{"formula": "rhombohedral Y8As3Te4S", "sg": "R-3m", "xc": "DFT (r2SCAN)", "density of states within about 0.4 eV of the Fermi level [states/eV per atom]": 0.365}
{"formula": "trigonal MgI2", "sg": "P3m1", "case": "S substitutional on I (site 3 of 6), 1 out of 24", "xc": "PBEsol+SOC", "net spin moment of the cell [μB]": 0.975, "largest spin moment on one atom [μB]": 0.344, "largest orbital moment on one atom, in size [μB]": 0.010}
{"formula": "tetragonal CaPtPdGa2", "sg": "I-4m2", "xc": "DFT (LDA)", "density of states within about 0.4 eV of the Fermi level [states/eV per atom]": 0.486}
{"formula": "PtCu3", "sg": "Pm-3m", "case": "Sn substituting for Pt, 1 in 8", "xc": "hybrid DFT (HSE06)", "density of states within about 0.4 eV of the Fermi level [states/eV per atom]": 0.179}